Computed values

formula & space group & system & theory & remark & surface energy γ [J/m2] \\
\hline
tetragonal Mn3Ta2O8 & I41/a & (121)-oriented surface & r2SCAN+U & perhaps lowered by a distortion & 0.96 \\
Cu2ZnSiS4 & Pc & (010) surface & r2SCAN & - & 0.37 \\
orthorhombic Tb3P2S & Immm & (010)-oriented surface & r2SCAN & - & 0.81 \\
monoclinic Cu2CdGeTeSe3 & Cm & (001)-oriented surface & r2SCAN+rVV10 & - & 0.44 \\
orthorhombic NbMoB & Cmcm & (170)-oriented surface & r2SCAN & - & 3.32 \\
Lu6Mn23 & Fm-3m & (100) surface & r2SCAN & - & 1.62 \\
monoclinic Lu2Mo4O15 & P21/c & (010)-oriented surface & r2SCAN & - & 0.55 \\
Ta4Nb4Ru & R3 & (10-11) surface & r2SCAN+rVV10 & - & 3.08 \\
orthorhombic KGaSb4 & Pnma & (001)-oriented surface & r2SCAN & may be polar & 0.44 \\
β-selenium dioxide & Pmc21 & (110)-oriented surface & r2SCAN+rVV10 & - & 0.37 \\
HfZnAl2 & Cmcm & (132) surface & r2SCAN & - & 1.48 \\
orthorhombic Hf5Rh2In4 & Pbam & (100)-oriented surface & r2SCAN & - & 1.62 \\
ZnCr5Se8 & F-43m & (311) surface & r2SCAN & - & 0.68 \\
TiNb4Mo3 & R-3m & (0001) surface & PBEsol & - & 2.69 \\
SrCaTiNbO6 & F-43m & (100) surface & r2SCAN & - & 1.22 \\
tetragonal ScGeO & P4/nmm & (102)-oriented surface & r2SCAN & - & 0.99 \\